Computed values

crystal & system & method & remark & solution energy (taking up rock-salt ScN and giving off wurtzite GaN) [eV per Sc] & change in vacuum-level offset upon doping (face nearer the dopants minus far face) [eV] \\
\hline
isolated GaN(10$\bar{1}$0) slab of 6 cation planes built from the P6_3mc wurtzite phase & 2×1 cell, bare, doped with 1 Sc for Ga per 33 Å² cell, dopants in the second cation layer & r²SCAN+rVV10 & not checked against measurements & 1.039 & -0.22 \\